With r2SCAN, we obtain for the Ti₃VO₆ (112̄6) surface in R3̄, #148 a specific surface energy of 1.5 J/m².